Simulation summary

According to RPBE//r²SCAN+rVV10, the reaction Al* + 3 F* + 2 CH3SH(g) → Al vacancy + AlF(SCH3)2(g) + 2 HF(g) at a top Al atom (originally bonded to 6 F) on α-AlF3(01-12) at its sixfold site (1.92 nm² cell) (remark: r2SCAN+rVV10 missed its lab check on which materials etch) has an overall ΔE per removed atom of 4.76 eV.